Computed values

At the HSE06 level, monoclinic Bi3SbTe6 in P2_1/m, no. 11 shows a computed smallest direct gap of 1.00 eV.
At the r2SCAN level, the (001) surface plane of tetragonal Al24AgTi7 in P4/mmm, no. 123 shows a surface energy per unit area of 1.71 J m⁻².
According to r2SCAN+rVV10, the (110) surface plane of triclinic YAu3N20O56 in P-1, no. 2 has a surface energy per unit area of 0.24 J m⁻².
According to r2SCAN+rVV10, monoclinic Ba2O2F2 in C2/m, no. 12 has an E_f of -3.18 eV atom⁻¹.
According to LDA, tetragonal Ta2Te in P4/nmm, no. 129 has a shear modulus μ of 30 GPa and a Young's modulus E of 80 GPa.
At the r2SCAN level, cubic Zn3MgSe4 in P-43m, no. 215 shows a volumetric mass density of 4.71 g/cm3, a formation energy with respect to competing phases of 14 meV per atom and a cohesive energy of 3.02 eV atom⁻¹.
According to r2SCAN, tetragonal CrNdO4 in I4_1/amd, no. 141 (remark: 4f levels left out) has a computed band gap of 0.00 eV.
According to r2SCAN, against HSE06's band edges, the point defect Rh(Hf) in orthorhombic HfC2N4 in Pbcn, no. 60 has a donor ionisation energy (EC − ED) of 3.37 eV, a defect acceptor level above the valence band edge of 1.07 eV, a depth of the defect's deepest level from the nearer band edge of 1.07 eV, a defect-related photoluminescence (PL) peak energy of 2.34 eV and a classical energy barrier to non-radiative capture at the defect of 3.11 eV.
At the HSE06 level, tetragonal BiLaOSe2 in P4/nmm, no. 129 shows a computed band gap of 1.07 eV.
At the r2SCAN level, L21 VRu2Ge shows an E_f of -0.42 eV atom⁻¹.
At the r2SCAN+rVV10 level, AgCuCdSnSe4 in I-4 shows a volumetric mass density of 5.78 g/cm3, a formation energy with respect to competing phases of 24 meV per atom and a cohesive energy of 3.26 eV atom⁻¹.
At the HSE06 level, rhombohedral Th3AsN3 in R-3, no. 148 shows a hole Fermi surface complexity factor (HSE06) of 6.0, a minimum effective mass of holes over all directions at the HSE06 level of 1.10 m₀, a largest principal hole effective mass (HSE06) of 3.24 m₀, a smallest HSE06-calculated vertical energy distance from the hole band to the next band near the VB edge of 0.08 eV, an assured hole complexity factor calculated with the HSE06 hybrid functional of 4.8 and an assured hole density-of-states effective mass (HSE06) of 4.40 m₀.
Measurements on ReSi2 (phase not stated) find a work function of 3.94 eV (298 K). At the r2SCAN+rVV10 level, the (110) surface plane of C11b ReSi2 shows a work function of 4.72 eV.
At the r2SCAN0 level, trigonal Hf5CrSr24O36 in P-3, no. 147 shows a volumetric mass density of 5.97 g/cm3 and a formation energy with respect to competing phases of 69 meV per atom.
At the r2SCAN level, rhombohedral Hf3Sc2N4 in R-3m, no. 166 shows a volumetric mass density of 9.86 g/cm3, a cohesive energy of 6.98 eV atom⁻¹ and a density of states at the Fermi level of 0.425 per eV per atom.
According to r2SCAN, cubic InNi6Sc12 in Im-3, no. 204 has a cell volume per atom of 19.3 Å^3/atom.